compound & symmetry & functional & remark & result \\
\hline
hexagonal Mn$_{6}$SiGe$_{2}$ & P-62m, no. 189 & PBEsol+DMFT & - & largest long-lived d-shell local moment in the paramagnetic state 2.884 Bohr magnetons; maximum short-time (τ = 0) d-shell moment 3.193 Bohr magnetons \\
AlTiSc$_{2}$O & P4/mmm, no. 123 & PBEsol+DMFT & - & largest long-lived d-shell local moment in the paramagnetic state 0.361 Bohr magnetons; maximum short-time (τ = 0) d-shell moment 1.658 Bohr magnetons; mass enhancement m*/m 1.232 \\
orthorhombic VPd & Pmma, no. 51 & PBEsol+DMFT & - & largest long-lived d-shell local moment in the paramagnetic state 0.790 Bohr magnetons; maximum short-time (τ = 0) d-shell moment 2.122 Bohr magnetons; mass enhancement m*/m 1.713 \\
A15 Fe & Pm-3n & PBEsol+DMFT & - & largest long-lived d-shell local moment in the paramagnetic state 1.860 Bohr magnetons; maximum short-time (τ = 0) d-shell moment 2.412 Bohr magnetons \\
tetragonal CoGa$_{2}$S$_{4}$ & I-4, no. 82 & PBEsol+DMFT & - & largest long-lived d-shell local moment in the paramagnetic state 2.777 Bohr magnetons; maximum short-time (τ = 0) d-shell moment 2.828 Bohr magnetons \\
tetragonal HfMoNi$_{2}$Ge$_{4}$ & P4mm, no. 99 & PBEsol+DMFT & - & largest long-lived d-shell local moment in the paramagnetic state 0.137 Bohr magnetons; maximum short-time (τ = 0) d-shell moment 1.755 Bohr magnetons; mass enhancement m*/m 1.272 \\
CrAu5 & C2/m & PBEsol+DMFT & not the ground state & largest long-lived d-shell local moment in the paramagnetic state 4.484 Bohr magnetons; maximum short-time (τ = 0) d-shell moment 4.546 Bohr magnetons \\
orthorhombic Mo$_{2}$PtNi & Pmm2, no. 25 & PBEsol+DMFT & - & largest long-lived d-shell local moment in the paramagnetic state 0.113 Bohr magnetons; maximum short-time (τ = 0) d-shell moment 1.762 Bohr magnetons; mass enhancement m*/m 1.240 \\